Computed values

[GGA-PBEsol] WNbCN in #187: E_f = -0.4 eV per atom
[GGA-PBE] Li2PbSb2O7 in I4/mmm (remark: without LO-TO splitting): highest-frequency Γ mode without LO–TO splitting = 689 cm⁻¹
[PET-OMat-S (machine-learned potential)] TiNbVN3 in #156: cell volume per atom = 10 A^3/atom
[MACE-MPA-0 (machine-learned potential)] In2Si3O9 in P63/mcm (remark: without LO-TO splitting): highest-frequency Γ mode without LO–TO splitting = 1048 cm⁻¹
[optB88-vdW] CdZnIn4O8 in F-43m: cell volume per atom = 14 A^3/atom
[optB86b-vdW] HfZr2VSe8 in #160, at p = 4 GPa: magnetization M = 0.1 μ_B/atom
[LDA] SnZnSe2 in P4/mmm (remark: without LO-TO splitting): highest-frequency Γ mode without LO–TO splitting = 133 cm⁻¹
[GGA-PBEsol] manganese distannide (MnSn2) in #140: density of states within about 0.2 eV of the Fermi energy = 0.567 states/eV per atom, spin polarization near EF = -33.23 %, largest local magnetic moment (spin contribution) = 2.172 Bohr magnetons [experiment: ordered moment 2.33 μB (tetragonal, for Mn, 4.2 K)]
[SevenNet-l3i5 (machine-learned potential)] Zn5S4Te in #119, -4.5% biaxial strain in (001), no Poisson relaxation: E(ε) − E(0) = 42.10 meV atom⁻¹, average of the two in-plane principal stresses (tension taken as positive) = -7.538 GPa
[LDA] In3Ga2AlP6 in #8, +2.25% biaxial strain in (001), no Poisson relaxation: ⟨dNN⟩ = 2.421 Å, min. Al–1NN distance = 2.393 Å, distance from aluminum to the furthest atom in its first coordination sphere = 2.456 Å
[LDA] SnGeSe2 in #31, ε_biax = -0.75% in the (010) plane: E(ε) − E(0) = 0.877 meV atom⁻¹, average of the two in-plane principal stresses (tension taken as positive) = -0.790 GPa
[HSE] SiGe in #186: theoretical band gap Eg = 0.9 eV [experiment: Si0.5Ge0.5 (alloy, amorphous): optical gap 1.45 eV (film, hydrogenated a-Si,Ge:H, about 50 at.% Ge, glow discharge, Tauc plot)]
[r²SCAN] PdReTe4 in #164, at p = 6 GPa: theoretical band gap Eg = 0.0 eV
[LDA] 4H-zinc sulfide, ε_biax = +1.5% in the (0001) plane: electron effective mass m* = 0.17 m_e [experiment: unstrained ZnS (phase not stated): electron mass 0.28 m_e (at Γ)]
[PET-OMat-S (machine-learned potential)] Re2Co4TlGa in #166 (remark: not the ground state; without LO-TO splitting): highest-frequency Γ mode without LO–TO splitting = 283 cm⁻¹
[GGA-PBE] Ag5CuSn2 in #6, +1% [100] uniaxial strain: density of states within about 0.2 eV of the Fermi energy = 0.270 states/eV per atom